a-SiO_x with x = 1.5 (simulation cell: Si₄₄O₆₆), reaction Si-Si + HF → Si-F + H-Si of one molecule with one Si-Si bond, one typical bond, r = 2.32 Å, attacked Si with CN_O = 3 and CN_Si = 1, leaving Si with CN_O = 2 and CN_Si = 2, leaving-atom angles to the bond 97°/109°/130° by rev-vdW-DF2 on r2SCAN+rVV10 geometries (remark: not checked against measurements; the glass is a bond-switching model) → pre-reactive complex energy relative to the separated reactants (free molecule and empty glass) 0.00 eV
a-SiN:H with 20 at.% H (Si₄₄N₆₂H₂₆ model), reaction Si-N + CH3OH → Si-OCH3 + H-N of one molecule with one Si-N bond, a single 1.74 Å bond taken as typical, Si under attack has 1 Si–H and 3 Si–N bonds, leaving N bridges 3 Si with angles of 111° and 126° to the attacked bond by PBE0-D3(BJ) on r2SCAN+rVV10 geometries (remark: not checked against measurements; the glass is a bond-switching model) → pre-reactive complex energy relative to the separated reactants (free molecule and empty glass) 1.21 eV
porous carbon-doped oxide (SiCOH) with a methyl-to-silicon ratio of 2:3 (Si₂₇C₁₈O₄₅H₅₄ supercell), reaction Si-O + HCl → Si-Cl + H-O of one molecule with one Si-O bond, attack on Si bonded to 3 O and 1 C, cleaving one typical 1.62 Å bond to O that bridges 2 Si at 141° by PBE0-D3(BJ) on r2SCAN+rVV10 geometries (remark: not checked against measurements; the glass is a bond-switching model) → pre-reactive complex energy relative to the separated reactants (free molecule and empty glass) -0.35 eV
a-SiOCN (11 at.% H, Si₄₀O₄₀N₁₈C₁₀H₁₄ supercell), reaction Si-O + H2 → Si-H + H-O of one molecule with one Si-O bond, one bond selected for low ETS, r = 1.67 Å, θ(Si–O–Si) = 158°, nearest neighbors of attacked Si: 3 O and 1 C, of leaving O: 2 Si by PBE0-D3(BJ) on r2SCAN+rVV10 geometries (remark: not checked against measurements; the glass is a bond-switching model) → pre-reactive complex energy relative to the separated reactants (free molecule and empty glass) -0.17 eV
a-SiO_x with x = 1.75 (simulation cell: Si₄₀O₇₀), reaction Si-Si + HF → Si-F + H-Si of one molecule with one Si-Si bond, local geometry of one site picked for a low-lying saddle point: 2.37 Å bond from the attacked Si (bound to 3 O, 1 Si) to the leaving Si (bound to 3 O, 1 Si, angles to the bond 107°, 110° and 112°) by rev-vdW-DF2 on r2SCAN+rVV10 geometries (remark: not checked against measurements; the glass is a bond-switching model) → pre-reactive complex energy relative to the separated reactants (free molecule and empty glass) -0.39 eV
amorphous silicon nitride with excess silicon and 13 at.% incorporated H (SiN:H, simulated as Si₅₂N₅₆H₁₆), reaction Si-H + HF → Si-F + H2 of one molecule with one Si-H bond, at one 1.49 Å bond picked for a low transition state, with the attacked Si bonded to 1 H, 2 N and 1 Si, and the leaving H to 1 Si by rev-vdW-DF2 on r2SCAN+rVV10 geometries (remark: not checked against measurements; the glass is a bond-switching model) → pre-reactive complex energy relative to the separated reactants (free molecule and empty glass) -0.54 eV
a-C:H (36 at.% H, C₉₆H₅₄), reaction C=C + HF → C(F)-CH of one molecule with one C=C bond, at one 1.35 Å bond picked as typical, with the attacked C bonded to 3 C, and the double bond's other C to 1 H and 2 C at angles of 120° and 124° to the bond by PBE0-D3(BJ) on r2SCAN+rVV10 geometries (remark: not checked against measurements; the glass is a bond-switching model) → pre-reactive complex energy relative to the separated reactants (free molecule and empty glass) -0.31 eV
amorphous-phase Si₂N₂O, reaction Si-O + NH3 → Si-NH2 + H-O of one molecule with one Si-O bond, r(Si–O) = 1.67 Å, θ(Si–O–Si) = 89°, one bond selected for low E_product, attacked Si CN = 2 (O) + 2 (N), leaving O CN = 2 (Si) by rev-vdW-DF2 on r2SCAN+rVV10 geometries (remark: not checked against measurements; a learned potential made the glass) → pre-reactive complex energy relative to the separated reactants (free molecule and empty glass) 0.58 eV
amorphous H₁₂Si₁₀₈ (a-Si:H, 10 at.% H), reaction Si-Si + H2O → Si-OH + H-Si of one molecule with one Si-Si bond, at one 2.45 Å bond picked for a low transition state, with the attacked Si bonded to 1 H and 3 Si, and the leaving Si to 4 Si at angles of 109°, 119° and 122° to the bond by r2SCAN on r2SCAN+rVV10 geometries (remark: not checked against measurements; a learned potential made the glass; some cells of the glass have a lower form) → pre-reactive complex energy relative to the separated reactants (free molecule and empty glass) -0.30 eV
amorphous-phase HfSiO₄, reaction Si-O + H2 → Si-H + H-O of one molecule with one Si-O bond, single typical site: bond length 1.61 Å, Si under attack with 4 O neighbors, departing O with 2 Si neighbors and a bond angle of 136° by PBE0-D3(BJ) on r2SCAN+rVV10 geometries (remark: not checked against measurements; a learned potential made the glass; the search is unsure in glasses with a metal) → pre-reactive complex energy relative to the separated reactants (free molecule and empty glass) -0.08 eV
amorphous-phase Al₂O₃, reaction Al-O + NH3 → Al-NH2 + H-O of one molecule with one Al-O bond, single representative site, r(Al–O) = 1.91 Å, 5 O on the attacked Al, 4 Al on the leaving O, angles to the bond 91°/92°/156° by r2SCAN+rVV10 (remark: not checked against measurements; a learned potential made the glass; other bonds change too; the search is unsure in glasses with a metal; the starting state may be no true minimum) → pre-reactive complex energy relative to the separated reactants (free molecule and empty glass) 0.70 eV
amorphous Si3N4, reaction Si-N + HF → Si-F + H-N of one molecule with one Si-N bond, at one 1.66 Å bond picked for a low transition state, with the attacked Si bonded to 4 N, and the leaving N to 3 Si at angles of 113° and 121° to the bond by PBE0-D3(BJ) on r2SCAN+rVV10 geometries (remark: not checked against measurements; a learned potential made the glass) → pre-reactive complex energy relative to the separated reactants (free molecule and empty glass) -0.52 eV
amorphous-phase Hf₂Si₂O₅N₂, reaction Hf-N + H2O → Hf-OH + H-N of one molecule with one Hf-N bond, single typical bond, r = 2.12 Å, nearest neighbors 3 O + 2 N for the attacked Hf and 1 Si + 2 Hf for the leaving N, θ = 99° and 135° to the bond at that N by PBE0-D3(BJ) on r2SCAN+rVV10 geometries (remark: not checked against measurements; a learned potential made the glass; the search is unsure in glasses with a metal) → pre-reactive complex energy relative to the separated reactants (free molecule and empty glass) 0.29 eV
hydrogenated amorphous silicon carbide (SiC:H) with 42% H (modelled as Si40C44H60), reaction Si-C + HF → Si-F + H-C of one molecule with one Si-C bond, at one 1.9 Å bond picked for a low transition state, with the attacked Si bonded to 4 C, and the leaving C to 4 Si at angles of 86°, 121° and 122° to the bond by r2SCAN+rVV10 (remark: not checked against measurements; the glass is a bond-switching model) → pre-reactive complex energy relative to the separated reactants (free molecule and empty glass) -0.43 eV
Si₃₆F₈O₆₈ model of FSG (SiOF) containing 7 atom % F, reaction Si-F + NH3 → Si-NH2 + HF of one molecule with one Si-F bond, at one Si–F bond of length 1.58 Å chosen for an energetically low product, with nearest neighbours 1 F and 3 O for the attacked atom and 1 Si for the leaving atom by r2SCAN on r2SCAN+rVV10 geometries (remark: not checked against measurements; the glass is a bond-switching model) → pre-reactive complex energy relative to the separated reactants (free molecule and empty glass) -0.10 eV
amorphous Al3O3N, reaction Al-O + H2O → Al-OH + H-O of one molecule with one Al-O bond, at one 1.74 Å bond picked for a low transition state, with the attacked Al bonded to 3 O and 1 N, and the leaving O to 3 Al at angles of 117° and 126° to the bond by PBE0-D3(BJ) on r2SCAN+rVV10 geometries (remark: not checked against measurements; a learned potential made the glass; other bonds change too; the search is unsure in glasses with a metal) → pre-reactive complex energy relative to the separated reactants (free molecule and empty glass) -0.45 eV